DFT results

r²SCAN molecular dynamics run on rearranged form of bare monoclinic HfO2(001), then modified (O replaced by 2 Br: 2.8 per nm²), recoil ejection of HfBr from the surface, kick along the outward normal to the group HfBr as a whole, which has 3 Hf-O and 1 Hf-Br bonds to the surface and whose Hf lies 2.47 Å below the highest atom, 1.06 nm² cell at 0 K (remark: not checked against measurements; may be off, as the trajectory didn't conserve energy well) finished: estimated outward translational kinetic energy of emitted HfBr2O far from the surface, given a recoil of 15.04 eV = 0.77 eV